DFT results

At the r2SCAN-D4//ωB97X-D3(BJ) level, gaseous GaH3 (name: gallium trihydride) (remark: not checked against measurements) shows an adiabatic ionization potential (cation consists of loosely bound fragments) of 10.15 eV, a vertical EA of 0.36 eV, an adiabatic EA of 0.46 eV and an anion VDE of 0.99 eV. At the PBE0-D3(BJ)//ωB97X-D3(BJ) level, gaseous SbOBr2 (name: dibromooxoantimony) (remark: not checked against measurements) shows an adiabatic ionization energy (rearranged cation) of 8.81 eV, a vertical EA of 3.51 eV, an adiabatic EA of 3.98 eV and an anion VDE of 4.21 eV. At the CCSD(T)//ωB97X-D3(BJ) level, gaseous SFCl (name: chlorofluorosulfur) shows an adiabatic ionization energy of 9.71 eV and an adiabatic EA of 1.77 eV. At the B2GP-PLYP-D3(BJ)//ωB97X-D3(BJ) level, gaseous CFClBr (name: bromochlorofluoromethyl radical) shows an adiabatic ionization energy of 8.07 eV.